Calculated properties

At the ωB97M-V//ωB97X-D3(BJ) level, the gas-phase dissociative ionization e⁻ + CF3CHF → C2HF3 + F⁺ + 2 e⁻ (parent molecule: 1,2,2,2-tetrafluoroethyl radical) (remark: not checked against measurements) shows a thermochemical threshold energy at 0 K of 20.32 eV.

At the r²SCAN-D4//ωB97X-D3(BJ) level, the gas-phase ion-pair formation e⁻ + Mg(tBu)Cl → MgCl⁻ + tBu⁺ + e⁻ (remark: not checked against measurements) shows a thermochemical threshold energy at 0 K of 7.07 eV.

According to CCSD(T)//ωB97X-D3(BJ), the gas-phase dissociative electron attachment e⁻ + CH2BrI → CH2I + Br⁻ (remark: not checked against measurements) has a thermochemical threshold energy at 0 K of -0.56 eV.

At the B2GP-PLYP-D3(BJ)//ωB97X-D3(BJ) level, the gas-phase dissociative electron attachment e⁻ + Ti(tBu)Cl3 → Ti(tBu)Cl2 + Cl⁻ (remark: not checked against measurements) shows a thermochemical threshold energy at 0 K of 0.99 eV.

According to PBE0-D3(BJ)//ωB97X-D3(BJ), dissociative electron attachment to gas-phase AlCl₂Br yielding Br⁻ and AlCl₂ (remark: not checked against measurements) has a thermochemical threshold energy at 0 K of 0.88 eV.

At the PBE0-D3(BJ)//ωB97X-D3(BJ) level, the gas-phase dissociative ionization e⁻ + OSiMe3 → SiMe3 + O⁺ + 2 e⁻ (parent molecule: trimethylsiloxyl radical) (remark: not checked against measurements) shows a thermochemical threshold energy at 0 K of 18.67 eV.

At the r²SCAN-D4//ωB97X-D3(BJ) level, the gas-phase dissociative electron attachment e⁻ + AlH(NEt2) → Al(NEt2) + H⁻ (remark: not checked against measurements) shows a thermochemical threshold energy at 0 K of 1.32 eV.

According to CCSD(T)//ωB97X-D3(BJ), the gas-phase dissociative electron attachment e⁻ + BH2(SiMe3) → BH2⁻ + SiMe3 (remark: not checked against measurements; a ground state's spin is unsure) has a thermochemical threshold energy at 0 K of 3.46 eV.